Ru (0001), bare, bis(ethylcyclopentadienyl)ruthenium adsorbed on a full inhibitor layer of diethyl sulfide (bound by Et2S → C2H5S* + C2H5*; 2.5 per nm²), 1.57 nm² cell, gas at 10 Pa
functional: transition-state theory on rev-vdW-DF2//r2SCAN+rVV10
remark: not checked against measurements; with estimated vibrations
log10(equilibrium coverage) of the molecularly adsorbed species at 250 °C, as a fraction of sites and with reactions neglected: -8.4

an isolated pair of neutral Al and Ga atoms, lowest electronic state found, relative to the separate atoms
functional: scalar-relativistic CCSD(T)
remark: not checked against measurements
interaction energy at a separation of 0.5 Å: 795.8 eV
interaction energy at a separation of 0.6 Å: 469.2 eV
interaction energy at a separation of 0.7 Å: 276.4 eV
interaction energy at a separation of 0.8 Å: 162.7 eV
interaction energy at a separation of 0.9 Å: 99.13 eV
interaction energy at a separation of 1 Å: 63.23 eV

midway position of the rigid shift by 1/6[112̄] across (111) in a random face-centred cubic Ir₀.₈₃₃Ru₀.₁₆₇ alloy, without segregation
functional: r²SCAN
remark: rough
normal displacement across the fault (positive for expansion): 0.06 Å

intermediate in the aqueous cleavage of the Si-O bond of Si(CH3)3-OSiH3 (a cluster model of a low-k organosilicate) by NH3, 3 further explicit waters, etchant at 1 mol/L, associative path; at this point: adduct
functional: B3LYP-D4/C-PCM
distance between the central Si and the leaving O: 1.804 Å
silicon–nitrogen distance in the new bond: 2.326 Å
angle θ between the newly formed bond and the bond to the leaving group (LG): 180 deg

HfO2 (Pca21), Si on Hf's site, in its lowest form at each charge
functional: DD-r2SCAN
remark: the supercell may bias an open shell's anisotropy; not checked against measurements
lowest principal value of the elastic dipole tensor for q = +1, EF = E_VBM (positive = expansive): -12.5 eV
second-largest principal value of the elastic dipole tensor Pij at q = +1 with the Fermi level at the valence band edge (positive sign for expansion): -3.7 eV
P_max(q = +1, EF = E_VBM), largest eigenvalue of the elastic dipole tensor (positive = expansion): 4.7 eV

the gas-phase reaction HfCl3(dmp) → HfCl3 + dmp, dmp: 3-dimethylaminopropyl
functional: PBE0-D3(BJ)
Hf-C bond distance to the departing ligand in the reactant complex: 2.215 Å
Hf-N bond distance to the departing ligand in the reactant complex: 2.420 Å
total WMBO to the leaving ligand: 1.15
QTAIM charge of the leaving ligand in the reactant: -0.44 e
electronic dissociation energy to unrelaxed fragments: 498 kJ mol⁻¹

HfO₂:Ca (Pca2₁, 3.12% cation-site substitution, 1.56% of O sites vacant for charge balance), clamped to the polar phase's (111) plane at -1% biaxial strain, in its own lowest orientation, one quasi-random Hf31CaO63 cell
functional: r²SCAN
remark: not checked against measurements
ΔE relative to the polar Pca2_1 film: 0.0 meV per formula unit

SiHOC(CH₃)(CHC(CH₃)(O))* → SiOC(CH₃)(CHC(CH₃)(O))* + H* on the Si-terminated PtSi(011) surface (b < a < c)
functional: rev-vdW-DF2
remark: not checked against measurements
ΔE_rxn (species adsorbed separately): -0.10 eV

gas-phase dissociative electron attachment e⁻ + ZnEt(OMe) → Zn(OMe)⁻ + C2H5
functional: PBE0-D3(BJ)//ωB97X-D3(BJ)
remark: not checked against measurements
0 K thermochemical threshold energy: 1.21 eV

bare MnP-type RhSi(010) with an atomically flat surface, 142 Å² surface cell
functional: r²SCAN
remark: not checked against measurements
k∥-conserving fraction of electron reflection: 1
interband reflection probability of electrons: 0.29

gaseous CoMe(CO)2, name: dicarbonyl(methyl)cobalt
functional: binary-encounter-Bethe (BEB) theory on Hartree-Fock orbitals with an ωB97M-V threshold
remark: not checked against measurements; its ionization threshold is unsure; Hartree-Fock's electronic state may differ from DFT's
total EI cross section (70 eV): 10.4 Å²
total EI cross section (100 eV): 10.7 Å²
total EI cross section (200 eV): 9.33 Å²
total EI cross section (500 eV): 6.00 Å²
total EI cross section (1000 eV): 3.79 Å²

a-Al₂O₃ with an OH site density of 7.2 sites/nm², reaction Ru(tmm)(CO)3 → Ru(tmm)(CO)2* + CO (Ru(tmm)(CO)3 = tricarbonyl(trimethylenemethane)ruthenium) at a full inhibitor layer of ethanol (bound by EtOH + OH* → C2H5O* + H2O; 5.4 per nm²), 1.11 nm² cell, gas at 10 Pa
functional: transition-state theory on rev-vdW-DF2//r2SCAN+rVV10
remark: not checked against measurements; from a constrained structure, not a true saddle; one patch of a glass that a learned potential made; the slab has a lower form; with estimated vibrations
log10 of the rate constant from the adsorbed state in s⁻¹ at 250 °C: -35.6

a-In–Ga–Zn–O with cation ratio In:Ga:Zn = 10:1:1, O atom (of those within 4 Å) whose 1s level changes most at an O vacancy holding one H (charge +1)
functional: HSE06 ΔSCF on r2SCAN geometries
remark: not checked against measurements; a learned potential made the glass; without the cell's charged background, about 0.2 eV higher per unit of positive charge
mean O 1s core-level binding-energy shift over 12 sites (relative to the O mean in the defect-free film): 0.34 eV
XPS binding-energy shift of O 1s from the oxygen average in the defect-free film (lowest value among 12 sites): -0.20 eV
highest O 1s core-level shift among 12 sites, relative to the mean O 1s binding energy of the defect-free film: 0.89 eV
site-averaged O 1s CLS in 3-fold indium coordination (3 sites, site BE minus mean O BE in the defect-free film): 0.11 eV
site-averaged O 1s CLS in 4-fold indium coordination (3 sites, site BE minus mean O BE in the defect-free film): 0.22 eV

an O vacancy with added N near the interface of amorphous Al2O3 on bixbyite In2O3(001), 5.2 Å into the amorphous Al2O3 from interface 1
functional: HISS
remark: one site in one model; a nearby site is lower; a lower state of another sort isn't counted; a lower structure may be missing; the passivant doesn't stay bonded at the defect; includes a wider rearrangement of the stack; not checked against measurements
binding energy relative to an isolated N atom (positive when bound) with the Fermi level at the valence band maximum of bixbyite In₂O₃: 9.94 eV
energy released on binding a free N atom with the Fermi level in the middle of the band gap of bixbyite In₂O₃: 6.40 eV

reaction Ti(CH3NCH2)(N(CH3)2)2(Cp)* → Ti(N(CH3)2)2(Cp)* + CH3NCH2* on Al-terminated γ-TiAl(110)
functional: optB88-vdW//rev-vdW-DF2
remark: this method puts whole depositions too far uphill
ΔE_rxn (species adsorbed separately): -1.16 eV

aqueous SiH2-SiH2 in the ring SiH2(SiH2)3, before any attack on the bond shown by the dash
functional: B3LYP-D4/C-PCM
d(Si–Si) for the bond to the leaving group: 2.366 Å

a-InGaZnO₄, In atom (bonded to 6 O at 2.08 to 2.40 Å), defect-free, quenched sample 6
functional: r²SCAN
remark: such values missed their lab check, which had only other elements; a learned potential made the glass; the sign means little, as η is near 1
quadrupole coupling constant C_Q of ¹¹⁵In: 168 MHz
ηQ: 0.90

amorphous SiO₂ surface bearing 4.1 OH groups per nm², reaction O-H* + SiCl4 → O-SiCl3* + HCl (first ligand exchange), 1.45 nm² cell
functional: HSE06-D3(BJ)//r2SCAN+rVV10
remark: r2SCAN+rVV10 missed its lab check on barriers; one patch of a glass that a learned potential made
barrier height referenced to the adsorbed state: 1.28 eV
saddle-point energy relative to the separated reactants: 0.51 eV
reverse activation barrier measured from the adsorbed final state: 1.22 eV
energetic span δE, max(Ej − Ei) with state j after state i, desorption included: 1.28 eV

amorphous Si3N4 with 4.3 NH2 and 4.3 NH per nm², bis(ethylcyclopentadienyl)ruthenium adsorbed on a full inhibitor layer of 2,2,6,6-tetramethyl-3,5-heptanedione (enol) (bound by Hthd + NH2* → C11H19O2* + NH3; 1.7 per nm²), 1.16 nm² cell
functional: r2SCAN+rVV10
remark: not checked against measurements; one patch of a glass that a learned potential made; the slab has a lower form
molecular E_ads, negative for exothermic adsorption: -0.78 eV

antiparallel PtSe₂ homobilayer with an interlayer registry midway between AbC AcB and AbC BaC, at +4% biaxial strain, sites lettered from the bottom, anions in capitals
functional: r2SCAN+rVV10
remark: not checked against measurements
energy difference relative to the AbC AcB stacking configuration: 31.25 meV per unit cell
interlayer separation measured between the facing planes of atoms: 2.970 Å

bilayer model 2 of a-SiO₂ on top of a-InGaZnO₄, Ga atom (bonded to 5 O at 1.87 to 2.02 Å; 1.1 Å into the amorphous InGaZnO4 from the interface) in a stack
functional: HSE06
remark: one small model of the interface
ground-state intrinsic atomic orbital charge q_IAO of Ga: 1.05 e

Ca/1H-MoSe₂ monolayer with one upper-face Se monovacancy (one Ca atom, no substrate), where it lands from below
functional: r2SCAN+rVV10
remark: this method missed its lab check
atom height above the monolayer mid-plane: -3.46 Å

gaseous MoMe3⁺, triplet, cation of: trimethylmolybdenum
functional: ωB97M-V//ωB97X-D3(BJ)
remark: the singlet is spin-contaminated, so the true gap is probably about twice this
ΔE_elec(singlet − triplet): 0.24 eV

wurtzite BeO with Mg on 16.7% of the cation sites, stress-free, one quasi-random Be40Mg8O48 cell
functional: PBEsol
remark: not checked against measurements
unit-cell dimension a: 2.797 Å
cell length c: 4.472 Å

nickel disilicide (Fm3̄m, cubic), unsupported 1.24-nm-thick nanosheet with (111) faces, made, 12 atomic layers, both faces Si-terminated and cut 0.78 Å above the next Ni layer, with 8 H atoms/nm² adsorbed in an ordered layer on the top face, 300 K, current along [1-21]
functional: PBEsol on rescaled r2SCAN geometries
remark: not checked against measurements
ballistic conductance per unit width: 8.15 G₀/nm
specific ballistic conductance Gb/A: 0.507 ×10¹⁵ S/m²
ballistic conductance per unit area relative to bulk: 0.834
relative conductivity σ/σ_bulk (constant-τ approximation, same τ for both): 0.795
ballistic conductance ratio G/G_clean (same crystallographic direction): 0.951

the reaction CH3NH2* → CH2NH2* + H* on Mo(111)
functional: rev-vdW-DF2
remark: this method missed its lab check
reaction barrier measured from the adsorbed reactant: 0.75 eV
Ea,app (from the gas-phase reactant): -0.51 eV

bare NiSi(010), in the setting Pnma, whose b is the shortest axis, C atom (bonded to H, 2 C and Mg; one of 5 alike) of intact adsorbed MgCp2, coverage 0.89 per nm²
functional: r2SCAN on r2SCAN+rVV10 geometries
remark: the thin slab distorts; the surface is metastable, as it has a lower form; partly dissociated, with a bond stretched by over 18%; at best metastable, as a reacted form is lower; a charge-transfer final state, so the main line may lie higher
QTAIM charge of C in the presence of the core hole, including the hole's charge: -1.30 e
gain in QTAIM electron population of the adsorbate due to the core hole (exaggerates the charge transfer): 0.50

gas-phase dissociative ionization e⁻ + SiH(vinyl) → Si(vinyl)⁺ + H + 2 e⁻
functional: PBE0-D3(BJ)//ωB97X-D3(BJ)
remark: not checked against measurements
0 K thermochemical threshold energy: 9.90 eV

unsupported (011) nanosheet comprising 8 cationic layers of orthorhombic Pca21-ZrO₂, polar axis c, with 1 × (O replaced by 2 Cl) on each face per 38 Å² cell, faces named by its polarization as cut
functional: PBEsol on r2SCAN+rVV10 geometries
remark: not checked against measurements; the film left that phase as it relaxed, and what it became depends on the search
surface excess energy per unit area, averaged over the top and bottom surfaces and referenced to the crystal and free HCl and H₂O at 0 K: 0.560 J/m^2
formation energy relative to bulk monoclinic P21/c and gas-phase HCl and H₂O at 0 K: 217.6 meV per cation
vacuum level difference between the polar faces (positive minus negative): 0.00 eV

elementary step CHCO* + * → CH* + CO* on Ir(111)
functional: harmonic transition-state theory on r2SCAN+rVV10//rev-vdW-DF2
remark: the same calculation in rev-vdW-DF2 missed its lab check on barriers
base-10 logarithm of the forward reaction rate constant in s⁻¹ at 200 °C: 9.9
base-10 logarithm of the forward reaction rate constant in s⁻¹ at 300 °C: 10.5
base-10 logarithm of the forward reaction rate constant in s⁻¹ at 400 °C: 10.9
log10 of the reverse rate constant in s⁻¹ at 300 °C, per site at unit coverages: -3.3

AlN(0001), with three F for every four top Al atoms, top Al atom (originally bonded to 3 N and 3 F) carrying 1 hfac (the surface has 1 F fewer), 1.33 nm² cell
functional: r2SCAN+rVV10
remark: the polar slab has an unscreened field
Bader charge of the Al atom: 2.53 e
sum of the Bader charges of the ligands: -0.87 e
Al atom outward displacement: -0.20 Å
shortest Al–surface bond length: 1.87 Å
residual coordination number of the Al atom to the surface: 3

non-crystalline Al₂O₃ on the (2̄01) plane of beta-phase Ga₂O₃, Al atom (bonded to 4 O at 1.74 to 1.79 Å; 3.5 Å from the defect's centre; 3.7 Å into the amorphous Al2O3 from the interface) at an O vacancy (charge +2; 5.4 Å into the amorphous Al2O3 from the interface) in a stack
functional: PBEsol ΔSCF on HSE06 geometries
remark: atoms' shifts narrowly missed their lab check; one small model of the interface; the glass has partly ordered; includes a wider rearrangement of the stack; atoms move off their sites; the frozen core made Al's shifts 12% off in test molecules
Al 2p chemical shift relative to the same atom in the absence of the defect: 0.34 eV
Al 2p initial-state shift referenced to the same atom without the defect: 0.38 eV
final-state contribution to the Al 2p core-level shift relative to the same atom without the defect: -0.04 eV